Calculated properties

With r2SCAN+rVV10 on rescaled PBEsol geometries, we obtain for the Ti-ended (111) surface of TiN (space group Fm-3m) (unreconstructed) (remark: not checked against measurements) a WF of 4.88 eV.
Calculations on the (100) surface of Pt (platinum) (space group Fm-3m) (unreconstructed) with RPBE on rescaled PBEsol geometries (remark: not checked against measurements) yield a WF of 5.51 eV. Measurements on it find a work function of 5.8 eV (single crystal, (100) face, hex reconstructed surface).
Calculations on Al(111) with a top layer of composition Al0.75Cu0.25 with PBEsol (remark: the added element's arrangement is assumed) yield a WF of 4.08 eV.